Calculations on Zr2WTiTe8 (C2/m) with r2SCAN+rVV10 yield an E_form of -0.67 eV/atom.
With TM, we obtain for the (11-20) face of CaAuAs (P6_3mc) (11.0 Å film) (remark: doubtful: it includes the strain energy of another functional's geometry) a surface energy of 0.86 J/m2.
Calculations on the (001) face of CaMnF6 (Fm-3m) (8.1 Å film) with HSE yield a surface energy of 0.28 J/m2.
Calculations on LaPt4Ni (P6/mmm) with r2SCAN-L yield a density of states N(E) averaged over approximately EF ± 0.4 eV of 0.785 states/eV per atom.
Calculations on a V_Ag^0 center in AgTaO3 (R-3c) (40-atom cell) with GGA-PBEsol (remark: doubtful: the moment doesn't fit the electron count, so bands are partly filled on this k-mesh) yield a net spin magnetic moment per cell of 0.524 μ_B and a maximum atom-resolved spin moment of 0.050 μ_B.
With rev-vdW-DF2, we obtain for a Mg_Sc center (3-fold site) in Sc3P (Pnma) (1 in 24) (remark: doubtful: it includes the strain energy of another functional's geometry) a ΔE_sub of 0.75 eV.
With r²SCAN, we obtain for the (10-10) face of ScRu3Sn2 (P-3m1) (3.9 Å film) a density of states N(E) averaged over approximately EF ± 0.2 eV of 0.983 states/eV per atom.
With TM, we obtain for CsRbPdSe2 (Imm2) (remark: doubtful: it includes the strain energy of another functional's geometry) an E_form of -0.91 eV/atom.
Calculations on the (010) surface of InGa4As5 (Cm) (8.1 Å film) with GGA-PBEsol yield a conduction band minimum below the vacuum level of 4.00 eV.
Calculations on Sr2CaMg3 (P4/mmm) with r²SCAN yield an E_form of -0.06 eV/atom.
With GGA-PBEsol, we obtain for a V_Y^0 center in Y2CSe (P6_3/mmc) (32-atom cell, from the pure elements) a formation energy of 6.85 eV.
Calculations on NaLiMnI4 (I-4) with GGA-PBEsol yield a cell volume per atom of 39.3 Å3/atom.
With HSE, we obtain for La2AgZn4Ge3 (C222) a density of states N(E) averaged over approximately EF ± 0.4 eV of 0.211 states/eV per atom.
Calculations on Ti2NbCN2 (I4/mmm) with GGA-PBEsol yield an E_form of -1.45 eV/atom.
With rVV10, we obtain for a H_i^0 center in AlBr4 (P-1) (30-atom cell, from the pure elements) a formation energy of 2.22 eV.
With r²SCAN, we obtain for a Ge_Ga center in GaAl3N4 (P2_1) (1 in 4) a lattice constant a of 5.435 Å, a b-axis length of 5.066 Å, a c of 6.258 Å, an average bond length at the dopant site (4 nearest neighbors) of 2.001 Å and a ΔV_atom/V_atom of 1.163 %.
With HSE, we obtain for the (100) face of Ti4Nb4Ir (I4/mmm) (9.6 Å film) a density of states N(E) averaged over approximately EF ± 0.2 eV of 0.683 states/eV per atom.
With r²SCAN, we obtain for SrCu2Al3 (Cmcm) a lattice constant a of 10.52 Å, a b-axis length of 8.094 Å and a c of 5.154 Å.
Calculations on a Cu_Pt center in Mg4Pt2PdAu (R-3m) (1 in 8) with r²SCAN yield a density of states N(E) averaged over approximately EF ± 0.4 eV of 0.314 states/eV per atom.
With PET-OMAD-S (machine-learned potential), we obtain for Ti3VN2 (Imma) a cell volume per atom of 11.6 Å3/atom.
Calculations on the (010) face of K2S2O5 (P2_1/m) (9.2 Å film) with GGA-PBEsol yield a calculated E_gap of 3.04 eV.
Calculations on the (100) face of AuAg8 (I4/mmm) (8.6 Å film) with GAM (remark: doubtful: it includes the strain energy of another functional's geometry) yield a surface energy of 0.75 J/m2.
Calculations on VTeSe4 (C2/m) with rVV10 yield a cell volume per atom of 25.4 Å3/atom.
With vdW-DF2, we obtain for Sc6Ru5Ag (Immm) (remark: doubtful: it includes the strain energy of another functional's geometry) an E_form of -0.61 eV/atom.
With PET-OMat-S (machine-learned potential), we obtain for ScTaRuFe (F-43m) a polycrystalline longitudinal sound velocity of 5.414 km s⁻¹, a transverse wave speed cT in a polycrystalline solid of 2.967 km s⁻¹ and a Debye temperature from elastic constants of 396.3 K.
Calculations on the (001) face of SrCuSn2 (Cmcm) (9.0 Å film) with HSEsol yield a workfunction of 4.08 eV.
With GGA-PBEsol, we obtain for YScCSe (R3m) (remark: without LO-TO splitting) a maximum zone-center phonon frequency (no LO-TO splitting) of 479 1/cm.
Calculations on a (100) slab of CePd2Si2 (about 8 Å thick, with La for the outermost Ce) with r²SCAN (remark: doubtful) yield a workfunction of 3.86 eV.
With GGA-PBEsol, we obtain for a (110) film of Ti4CuZn (about 10 Å thick, with Ag for the outermost Cu) a magnetization M of 0.25 Bohr magnetons per atom.
With GGA-PBEsol, we obtain for CaCrNiP2 (F222) a density of states N(E) averaged over approximately EF ± 0.4 eV of 0.608 states/eV per atom.
Calculations on the (100) face of KGeNO (Pca2_1) (5.7 Å film) with HSE yield a calculated E_gap of 3.37 eV.
Calculations on a Cd_In center in MgAg2InF7 (Imma) (1 in 4) with HSE yield a calculated widest gap in the density of states around EF of 3.010 eV, a calculated E_LUMO − E_HOMO of 0.073 eV, a net spin magnetic moment per cell of 1 μ_B and a maximum atom-resolved spin moment of 0.499 μ_B.